First-principles data

r²SCAN+rVV10 gives TcOCl2 (space group C2/m) a maximum spin moment within an atomic sphere of 0.55 μB.